Calculated properties

| formula | space group | method | ε1 at 633 nm | imaginary part of the dielectric function at 633 nm |
|---|---|---|---|---|
| In1 Mg2 Pd5 | Pbam | r²SCAN | -11 | 19 |